First-principles data

| compound | symmetry | case | theory | result |
|---|---|---|---|---|
| AgCu2PS4 | Pmn21, no. 31 | under uniaxial strain of +2.4% in the [010] direction | HSE06 | calculated smallest direct gap 2.535 eV |
| AuCsS | Cmcm, no. 63 | - | r2SCAN0 | calculated band gap 3.7 eV |